Relaxed structures from a DFT study of the etch step (*Si)(*SiF)2SiF + NH3(g) → (*Si)(*SiF)2Si(NH2) + HF(g) (NH3 replacing F) on Si(110), with one F on each top Si atom

They can include metastable forms, forms that only their symmetry keeps from distorting, and reference structures, such as a clean host or a free molecule. Many lattices were held, and may come from another functional. Learned potentials proposed many of the starting structures, and made any amorphous part.

A slab (12 F, 15 H, 1 N and 60 Si atoms), relaxed in r2SCAN+rVV10 with the first 24 atoms held:
88
Lattice="11.531 0 0 0 10.8715 0 0 0 25" pbc="T T F"
H 0 0.874 6
H 3.844 0.874 6
H 7.687 0.874 6
H 1.922 3.203 6
H 5.766 3.203 6
H 9.609 3.203 6
H 0 6.309 6
H 3.844 6.309 6
H 7.687 6.309 6
H 1.922 8.639 6
H 5.766 8.639 6
H 9.609 8.639 6
Si 0 0 7.214
Si 3.844 0 7.214
Si 7.687 0 7.214
Si 1.922 4.077 7.214
Si 5.766 4.077 7.214
Si 9.609 4.077 7.214
Si 0 5.436 7.214
Si 3.844 5.436 7.214
Si 7.687 5.436 7.214
Si 1.922 9.513 7.214
Si 5.766 9.513 7.214
Si 9.609 9.513 7.214
Si 0 1.359 9.123
Si 3.846 1.358 9.131
Si 7.685 1.357 9.131
Si 1.924 2.714 9.125
Si 5.766 2.718 9.127
Si 9.607 2.714 9.125
Si 0 6.797 9.127
Si 3.844 6.798 9.121
Si 7.687 6.798 9.121
Si 1.925 8.155 9.127
Si 5.766 8.156 9.125
Si 9.606 8.155 9.128
Si 1.929 4.075 11.041
Si 9.603 4.075 11.04
Si 0 5.42 11.035
Si 3.853 5.428 11.026
Si 7.679 5.427 11.026
Si 1.932 9.517 11.044
Si 5.766 9.526 11.036
Si 9.599 9.517 11.045
Si 0 10.856 11.028
Si 3.85 0.015 11.066
Si 7.681 0.015 11.065
Si 5.766 4.066 11.05
Si 0.001 1.349 12.932
Si 1.93 2.698 12.948
Si 9.603 2.697 12.946
Si 3.855 6.79 12.937
Si 7.677 6.789 12.937
Si 5.766 8.168 12.949
Si 3.892 1.388 12.986
Si 7.64 1.389 12.985
Si 0 6.775 12.951
Si 1.92 8.14 12.951
Si 9.61 8.142 12.953
Si 5.766 2.838 13.051
Si 9.61 4.071 14.849
Si 0.002 10.866 14.85
Si 1.926 4.073 14.851
Si 0.001 5.409 14.872
Si 3.829 5.434 14.855
Si 7.707 5.43 14.854
Si 1.915 9.514 14.86
Si 5.766 9.515 14.886
Si 9.616 9.518 14.861
Si 3.837 10.854 14.892
Si 7.693 10.858 14.891
Si 5.766 4.145 15.157
F 5.758 2.712 15.931
F 0.006 0.953 16.143
F 3.711 6.411 16.148
F 7.83 6.41 16.146
F 3.771 0.846 16.249
F 7.755 0.853 16.245
F 1.976 3.164 16.182
F 9.561 3.16 16.181
F 11.53 6.343 16.182
F 5.77 8.523 16.163
F 1.895 8.596 16.182
F 9.636 8.601 16.183
N 5.768 4.838 17.187
H 5.81 5.852 17.272
H 6.57 4.443 17.673
H 4.932 4.511 17.667

A slab (12 F, 15 H, 1 N and 60 Si atoms), relaxed in r2SCAN+rVV10 with the first 24 atoms held:
88
Lattice="11.531 0 0 0 10.8715 0 0 0 25" pbc="T T F"
H 0 0.874 6
H 3.844 0.874 6
H 7.687 0.874 6
H 1.922 3.203 6
H 5.766 3.203 6
H 9.609 3.203 6
H 0 6.309 6
H 3.844 6.309 6
H 7.687 6.309 6
H 1.922 8.639 6
H 5.766 8.639 6
H 9.609 8.639 6
Si 0 0 7.214
Si 3.844 0 7.214
Si 7.687 0 7.214
Si 1.922 4.077 7.214
Si 5.766 4.077 7.214
Si 9.609 4.077 7.214
Si 0 5.436 7.214
Si 3.844 5.436 7.214
Si 7.687 5.436 7.214
Si 1.922 9.513 7.214
Si 5.766 9.513 7.214
Si 9.609 9.513 7.214
Si 0.005 1.368 9.12
Si 3.841 1.361 9.127
Si 7.687 1.369 9.119
Si 1.925 2.726 9.134
Si 5.761 2.722 9.132
Si 9.612 2.724 9.125
Si 0.007 6.786 9.134
Si 3.843 6.79 9.126
Si 7.682 6.789 9.133
Si 1.923 8.147 9.121
Si 5.764 8.148 9.117
Si 9.612 8.143 9.126
Si 9.616 4.099 11.035
Si 3.839 5.427 11.046
Si 1.936 9.52 11.021
Si 5.744 9.53 11.007
Si 9.618 9.527 11.024
Si 0.014 10.869 11.024
Si 7.682 10.86 11.015
Si 3.837 0.024 11.053
Si 1.932 4.054 11.081
Si 5.753 4.058 11.077
Si 0.019 5.437 11.067
Si 7.677 5.431 11.062
Si 0.022 1.355 12.937
Si 7.688 1.359 12.917
Si 9.621 2.696 12.909
Si 3.838 6.822 12.941
Si 7.683 6.865 12.939
Si 5.744 8.204 12.933
Si 1.996 2.646 12.984
Si 5.686 2.604 12.951
Si 0.014 6.824 12.981
Si 1.932 8.211 12.969
Si 9.625 8.197 12.956
Si 3.828 1.132 13.124
Si 5.779 4.13 14.736
Si 9.605 4.069 14.8
Si 3.834 5.442 14.846
Si 7.713 5.443 14.794
Si 7.682 10.864 14.815
Si 0.017 0.024 14.87
Si 1.925 4.072 14.873
Si 11.527 5.411 14.875
Si 5.8 9.483 14.904
Si 9.624 9.558 14.884
Si 1.903 9.509 14.951
Si 3.869 10.687 15.463
F 3.97 1.409 15.926
F 7.606 0.999 16.114
F 11.528 1.023 16.136
F 9.474 3.169 16.139
F 1.647 8.412 16.108
F 6.091 8.399 16.066
F 7.679 6.161 16.237
F 3.92 6.325 16.19
F 11.46 6.252 16.24
F 9.592 8.584 16.164
F 1.94 3.24 16.254
H 6.724 2.618 16.45
N 5.905 3.241 16.413
H 5.083 2.638 16.567
F 3.886 10.191 17.027
H 5.981 3.913 17.178

A slab (12 F, 15 H, 1 N and 60 Si atoms), relaxed in r2SCAN+rVV10 with the first 24 atoms held:
88
Lattice="11.531 0 0 0 10.8715 0 0 0 25" pbc="T T F"
H 0 0.874 6
H 3.844 0.874 6
H 7.687 0.874 6
H 1.922 3.203 6
H 5.766 3.203 6
H 9.609 3.203 6
H 0 6.309 6
H 3.844 6.309 6
H 7.687 6.309 6
H 1.922 8.639 6
H 5.766 8.639 6
H 9.609 8.639 6
Si 0 0 7.214
Si 3.844 0 7.214
Si 7.687 0 7.214
Si 1.922 4.077 7.214
Si 5.766 4.077 7.214
Si 9.609 4.077 7.214
Si 0 5.436 7.214
Si 3.844 5.436 7.214
Si 7.687 5.436 7.214
Si 1.922 9.513 7.214
Si 5.766 9.513 7.214
Si 9.609 9.513 7.214
Si 0.005 1.356 9.126
Si 3.841 1.358 9.125
Si 7.684 1.358 9.125
Si 1.921 2.715 9.121
Si 5.763 2.715 9.127
Si 9.612 2.713 9.126
Si 0.005 6.8 9.126
Si 3.843 6.793 9.126
Si 7.684 6.801 9.122
Si 1.926 8.158 9.136
Si 5.76 8.156 9.127
Si 9.611 8.155 9.127
Si 0.02 0.001 11.048
Si 1.935 4.086 11.022
Si 5.748 4.089 11.035
Si 9.617 4.096 11.026
Si 0.014 5.441 11.042
Si 7.683 5.43 11.031
Si 9.619 9.533 11.033
Si 3.839 10.862 11.037
Si 7.675 10.858 11.036
Si 3.837 5.457 11.053
Si 1.927 9.491 11.082
Si 5.751 9.496 11.062
Si 7.697 1.379 12.931
Si 9.621 2.737 12.937
Si 7.677 6.832 12.912
Si 5.684 8.082 12.95
Si 9.619 8.157 12.931
Si 0.02 1.388 12.951
Si 3.832 1.354 12.951
Si 5.756 2.721 12.956
Si 1.941 2.767 12.961
Si 0.012 6.797 12.966
Si 1.977 8.117 13.009
Si 3.82 6.623 13.086
Si 9.595 4.107 14.848
Si 5.771 4.165 14.817
Si 7.703 5.475 14.809
Si 5.776 9.48 14.838
Si 9.62 9.519 14.843
Si 7.685 10.833 14.798
Si 11.519 0.019 14.861
Si 1.925 4.082 14.925
Si 0.004 5.425 14.887
Si 1.905 9.54 14.92
Si 3.865 10.84 14.86
Si 3.832 5.384 15.354
F 3.813 6.932 15.846
F 7.623 0.885 16.146
F 4.01 0.981 16.143
F 1.772 3 16.117
F 11.435 0.932 16.182
F 9.433 3.164 16.157
F 7.67 6.356 16.158
F 11.515 6.381 16.18
F 9.601 8.591 16.155
F 5.885 8.655 16.213
F 1.815 8.705 16.287
H 5.3 2.334 16.416
N 5.971 3.113 16.401
H 6.902 2.715 16.546
F 3.959 4.833 16.933
H 5.712 3.719 17.184

A slab (12 F, 15 H, 1 N and 60 Si atoms), relaxed in r2SCAN+rVV10 with the first 24 atoms held:
88
Lattice="11.531 0 0 0 10.8715 0 0 0 25" pbc="T T F"
H 0 0.874 6
H 3.844 0.874 6
H 7.687 0.874 6
H 1.922 3.203 6
H 5.766 3.203 6
H 9.609 3.203 6
H 0 6.309 6
H 3.844 6.309 6
H 7.687 6.309 6
H 1.922 8.639 6
H 5.766 8.639 6
H 9.609 8.639 6
Si 0 0 7.214
Si 3.844 0 7.214
Si 7.687 0 7.214
Si 1.922 4.077 7.214
Si 5.766 4.077 7.214
Si 9.609 4.077 7.214
Si 0 5.436 7.214
Si 3.844 5.436 7.214
Si 7.687 5.436 7.214
Si 1.922 9.513 7.214
Si 5.766 9.513 7.214
Si 9.609 9.513 7.214
Si 0.001 1.356 9.126
Si 3.843 1.358 9.125
Si 7.686 1.357 9.128
Si 1.92 2.713 9.122
Si 5.765 2.716 9.129
Si 9.61 2.714 9.126
Si 0.002 6.799 9.126
Si 3.845 6.799 9.119
Si 7.687 6.797 9.124
Si 1.923 8.157 9.132
Si 5.766 8.156 9.126
Si 9.61 8.156 9.128
Si 0.007 0.002 11.048
Si 3.843 0.001 11.045
Si 1.924 4.077 11.03
Si 5.761 4.074 11.048
Si 9.612 4.082 11.036
Si 0.005 5.433 11.039
Si 3.842 5.43 11.022
Si 7.685 5.428 11.033
Si 5.76 9.513 11.047
Si 9.613 9.521 11.044
Si 7.684 10.87 11.049
Si 1.924 9.51 11.06
Si 7.684 6.799 12.936
Si 5.742 8.126 12.946
Si 9.615 8.146 12.948
Si 0.011 1.376 12.958
Si 3.847 1.368 12.96
Si 7.685 1.374 12.96
Si 5.765 2.748 12.993
Si 9.614 2.73 12.956
Si 1.932 2.751 12.966
Si 3.832 6.737 12.96
Si 0.004 6.777 12.966
Si 1.931 8.142 12.98
Si 7.69 10.842 14.849
Si 11.521 0.005 14.872
Si 1.934 4.082 14.923
Si 9.598 4.099 14.873
Si 0.006 5.421 14.903
Si 3.852 5.44 14.948
Si 7.689 5.457 14.858
Si 1.908 9.526 14.902
Si 5.772 9.495 14.858
Si 9.616 9.511 14.863
Si 3.851 10.839 14.858
Si 5.788 4.094 14.95
F 3.839 6.641 16.007
F 1.865 3.021 16.123
F 3.923 0.928 16.166
F 7.67 0.873 16.191
F 11.476 0.935 16.179
F 9.507 3.147 16.172
F 7.708 6.405 16.157
F 11.516 6.394 16.18
F 1.871 8.628 16.228
F 5.816 8.604 16.19
F 9.614 8.583 16.172
H 5.371 2.273 16.441
N 5.859 3.166 16.442
H 6.784 3.016 16.833
H 4.733 3.959 17.295
F 3.915 4.456 17.479

A slab (12 F, 15 H, 1 N and 60 Si atoms), relaxed in r2SCAN+rVV10 with the first 24 atoms held:
88
Lattice="11.531 0 0 0 10.8715 0 0 0 25" pbc="T T F"
H 0 0.874 6
H 3.844 0.874 6
H 7.687 0.874 6
H 1.922 3.203 6
H 5.766 3.203 6
H 9.609 3.203 6
H 0 6.309 6
H 3.844 6.309 6
H 7.687 6.309 6
H 1.922 8.639 6
H 5.766 8.639 6
H 9.609 8.639 6
Si 0 0 7.214
Si 3.844 0 7.214
Si 7.687 0 7.214
Si 1.922 4.077 7.214
Si 5.766 4.077 7.214
Si 9.609 4.077 7.214
Si 0 5.436 7.214
Si 3.844 5.436 7.214
Si 7.687 5.436 7.214
Si 1.922 9.513 7.214
Si 5.766 9.513 7.214
Si 9.609 9.513 7.214
Si 0 1.359 9.123
Si 3.846 1.358 9.131
Si 7.684 1.358 9.131
Si 1.924 2.714 9.125
Si 5.765 2.719 9.129
Si 9.607 2.714 9.125
Si 0 6.797 9.128
Si 3.845 6.797 9.121
Si 7.687 6.797 9.121
Si 1.925 8.155 9.128
Si 5.766 8.156 9.125
Si 9.606 8.155 9.128
Si 1.928 4.075 11.04
Si 9.603 4.075 11.04
Si 0 5.42 11.035
Si 3.853 5.427 11.027
Si 7.678 5.427 11.026
Si 1.932 9.518 11.044
Si 5.765 9.527 11.035
Si 9.599 9.518 11.044
Si 0 10.856 11.028
Si 3.85 0.016 11.065
Si 7.681 0.016 11.065
Si 5.766 4.063 11.056
Si 0 1.348 12.932
Si 1.929 2.696 12.946
Si 9.602 2.697 12.946
Si 3.853 6.791 12.936
Si 7.677 6.791 12.935
Si 5.765 8.168 12.947
Si 3.892 1.389 12.986
Si 7.639 1.389 12.986
Si 0 6.775 12.951
Si 1.92 8.142 12.952
Si 9.61 8.142 12.952
Si 5.766 2.839 13.06
Si 1.922 4.07 14.848
Si 9.607 4.07 14.848
Si 0 5.407 14.871
Si 3.822 5.435 14.854
Si 7.708 5.435 14.852
Si 1.915 9.516 14.862
Si 5.765 9.513 14.884
Si 9.614 9.516 14.862
Si -0.001 10.865 14.85
Si 3.838 10.855 14.89
Si 7.692 10.856 14.891
Si 5.766 4.157 15.165
F 5.767 2.733 15.954
F -0.001 0.952 16.144
F 3.692 6.414 16.144
F 7.837 6.416 16.142
F 7.753 0.85 16.246
F 3.778 0.851 16.244
F 1.971 3.159 16.179
F 9.558 3.158 16.178
F 0 6.342 16.181
F 5.766 8.519 16.16
F 1.897 8.6 16.184
F 9.633 8.6 16.185
N 5.767 4.878 17.188
H 5.768 5.893 17.255
H 4.945 4.527 17.676
H 6.586 4.525 17.677

A slab (11 F, 14 H, 1 N and 60 Si atoms), relaxed in r2SCAN+rVV10 with the first 24 atoms held:
86
Lattice="11.531 0 0 0 10.8715 0 0 0 25" pbc="T T F"
H 0 0.874 6
H 3.844 0.874 6
H 7.687 0.874 6
H 1.922 3.203 6
H 5.766 3.203 6
H 9.609 3.203 6
H 0 6.31 6
H 3.844 6.31 6
H 7.687 6.31 6
H 1.922 8.639 6
H 5.766 8.639 6
H 9.609 8.639 6
Si 0 0 7.214
Si 3.844 0 7.214
Si 7.687 0 7.214
Si 1.922 4.077 7.214
Si 5.766 4.077 7.214
Si 9.609 4.077 7.214
Si 0 5.436 7.214
Si 3.844 5.436 7.214
Si 7.687 5.436 7.214
Si 1.922 9.513 7.214
Si 5.766 9.513 7.214
Si 9.609 9.513 7.214
Si 0 1.36 9.125
Si 3.844 1.359 9.127
Si 7.687 1.359 9.128
Si 1.922 2.717 9.125
Si 5.766 2.718 9.126
Si 9.609 2.716 9.126
Si 0 6.796 9.127
Si 3.844 6.796 9.125
Si 7.687 6.796 9.125
Si 1.923 8.154 9.128
Si 5.766 8.154 9.126
Si 9.609 8.154 9.127
Si 3.845 0.002 11.049
Si 7.688 0.003 11.049
Si 1.924 4.079 11.04
Si 5.765 4.072 11.045
Si 9.607 4.079 11.04
Si 0 5.429 11.04
Si 3.847 5.432 11.038
Si 7.683 5.431 11.038
Si 1.923 9.516 11.045
Si 5.767 9.52 11.039
Si 9.609 9.515 11.044
Si 0.001 10.869 11.04
Si 0 1.36 12.953
Si 3.857 1.369 12.966
Si 7.674 1.37 12.966
Si 1.924 2.723 12.96
Si 9.607 2.723 12.96
Si 5.766 2.758 12.993
Si 0 6.777 12.964
Si 3.847 6.79 12.954
Si 7.686 6.788 12.955
Si 1.92 8.148 12.958
Si 9.612 8.147 12.957
Si 5.767 8.157 12.95
Si 1.94 4.092 14.879
Si 9.595 4.092 14.879
Si 0.001 5.414 14.896
Si 3.86 5.44 14.882
Si 7.673 5.438 14.884
Si 1.914 9.515 14.877
Si 5.765 9.513 14.877
Si 9.616 9.515 14.876
Si 0 10.869 14.873
Si 3.84 10.85 14.872
Si 7.691 10.851 14.873
Si 5.766 4.079 14.977
F 3.829 0.896 16.203
F 7.706 0.895 16.205
F 0.001 0.953 16.166
F 1.991 3.135 16.174
F 9.549 3.134 16.175
F 0.001 6.371 16.185
F 3.824 6.405 16.166
F 7.711 6.404 16.167
F 1.911 8.581 16.182
F 5.766 8.57 16.177
F 9.619 8.579 16.181
N 5.764 3.206 16.441
H 4.932 2.731 16.765
H 6.6 2.743 16.774

A slab (11 F, 14 H, 1 N and 60 Si atoms), relaxed in r2SCAN+rVV10 with the first 24 atoms held:
86
Lattice="11.531 0 0 0 10.8715 0 0 0 25" pbc="T T F"
H 0 0.874 6
H 3.844 0.874 6
H 7.687 0.874 6
H 1.922 3.203 6
H 5.766 3.203 6
H 9.609 3.203 6
H 0 6.309 6
H 3.844 6.309 6
H 7.687 6.309 6
H 1.922 8.639 6
H 5.766 8.639 6
H 9.609 8.639 6
Si 0 0 7.214
Si 3.844 0 7.214
Si 7.687 0 7.214
Si 1.922 4.077 7.214
Si 5.766 4.077 7.214
Si 9.609 4.077 7.214
Si 0 5.436 7.214
Si 3.844 5.436 7.214
Si 7.687 5.436 7.214
Si 1.922 9.513 7.214
Si 5.766 9.513 7.214
Si 9.609 9.513 7.214
Si 0 1.359 9.124
Si 3.844 1.359 9.127
Si 7.687 1.359 9.127
Si 1.922 2.715 9.125
Si 5.765 2.717 9.126
Si 9.609 2.715 9.125
Si 0 6.797 9.126
Si 3.844 6.797 9.124
Si 7.687 6.796 9.124
Si 1.922 8.155 9.128
Si 5.765 8.154 9.125
Si 9.608 8.154 9.127
Si 3.844 0.003 11.049
Si 7.686 0.001 11.047
Si 1.923 4.078 11.038
Si 5.764 4.072 11.045
Si 9.606 4.079 11.037
Si -0.001 5.429 11.038
Si 3.846 5.431 11.034
Si 7.683 5.43 11.035
Si 1.922 9.515 11.045
Si 5.765 9.519 11.04
Si 9.608 9.514 11.045
Si 0 10.867 11.039
Si 5.764 8.153 12.95
Si 0.001 1.36 12.951
Si 3.858 1.371 12.964
Si 7.676 1.369 12.962
Si 1.925 2.723 12.958
Si 9.608 2.722 12.956
Si 5.767 2.759 12.993
Si 3.844 6.786 12.951
Si 7.684 6.786 12.952
Si 11.53 6.775 12.962
Si 1.919 8.146 12.958
Si 9.61 8.146 12.957
Si 1.934 4.09 14.878
Si 9.591 4.088 14.875
Si 3.854 5.438 14.881
Si 7.67 5.435 14.878
Si 11.527 5.412 14.893
Si 1.915 9.514 14.876
Si 5.765 9.513 14.874
Si 9.615 9.515 14.875
Si 0 10.868 14.87
Si 3.84 10.85 14.869
Si 7.69 10.851 14.867
Si 5.761 4.078 14.979
F 3.826 0.895 16.201
F 7.697 0.898 16.198
F 11.529 0.952 16.163
F 1.981 3.132 16.172
F 9.545 3.13 16.17
F 3.814 6.411 16.159
F 7.71 6.405 16.159
F 11.526 6.37 16.182
F 1.91 8.584 16.184
F 5.769 8.578 16.179
F 9.618 8.583 16.182
N 5.759 3.205 16.444
H 4.921 2.746 16.774
H 6.587 2.714 16.755
